DFT results

r²SCAN+rVV10 run on amorphous-state HfF4, ligand transfer F* + SiCl2(CH3)2 → Cl* + SiFCl(CH3)2, which hands Cl to a top Hf atom (originally bonded to 6 F), 1.39 nm² surface cell (remark: one site of one small amorphous model) finished: bond length of the newly formed Cl–Hf bond in the product state = 2.32 Å
r²SCAN+rVV10 run on amorphous-phase HfO2, θ(F) = 6.7 nm⁻², ligand transfer F* + BCl3 → Cl* + BFCl2, which hands Cl to a top Hf atom (originally bonded to 5 F and 1 O), 1.19 nm² surface cell (remark: one patch of a glass that a learned potential made; the surface is metastable, as it has a lower form) finished: bond length of the newly formed Cl–Hf bond in the product state = 2.35 Å